Computed values

formula & symmetry & expt. & functional & remark & result \\
\hline
TcAl$_2$ & #139 & - & r2SCAN & - & largest atom-resolved magnetic moment 0.51 Bohr magnetons; net magnetization 0.22 T; magnitude of the spin polarization at the Fermi level 50 %; energy gain of the FM state over the most stable alternative spin configuration 4 meV per magnetic atom \\
Ba2LuIrO6 & Fm-3m & - & r2SCAN & - & largest atom-resolved magnetic moment 0.84 Bohr magnetons; net magnetization 0.16 T; magnitude of the spin polarization at the Fermi level 100 %; energy gain of the FM state over the most stable alternative spin configuration 48 meV per magnetic atom \\
CaTaN$_2$ & #194 & - & r²SCAN+rVV10 & the magnetic order is undecided & largest atom-resolved magnetic moment 0.21 Bohr magnetons; net magnetization 0.14 T; magnitude of the spin polarization at the Fermi level 32 %; energy gain of the FM state over the most stable alternative spin configuration 2 meV per magnetic atom \\
SnNbS$_4$ & #164 & - & r2SCAN & the magnetic order is undecided & largest atom-resolved magnetic moment 0.43 Bohr magnetons; net magnetization 0.06 T; magnitude of the spin polarization at the Fermi level 12 %; energy gain of the FM state over the most stable alternative spin configuration 0.0 meV per magnetic atom \\
CrAsO4 & Cmmm & - & r2SCAN & - & largest atom-resolved magnetic moment 2.32 Bohr magnetons; net magnetization 0.00 T; energy gain of the FM state over the most stable alternative spin configuration -61 meV per magnetic atom \\
YbAs & Fm-3m & ordered moment 0.82 μB (for Yb) & r²SCAN+rVV10 & - & largest atom-resolved magnetic moment 0.48 Bohr magnetons; net magnetization 0.00 T; magnitude of the spin polarization at the Fermi level 0.0 %; energy gain of the FM state over the most stable alternative spin configuration -22 meV per magnetic atom \\
BaTaN$_2$ & #129 & - & r2SCAN & - & largest atom-resolved magnetic moment 0.09 Bohr magnetons; magnitude of the spin polarization at the Fermi level 0.0 % \\
Hf2Ti2Cu & I4/mmm & - & r²SCAN+rVV10 & - & largest atom-resolved magnetic moment 0.59 Bohr magnetons; net magnetization 0.00 T; magnitude of the spin polarization at the Fermi level 0.0 %; energy gain of the FM state over the most stable alternative spin configuration -3.9 meV per magnetic atom \\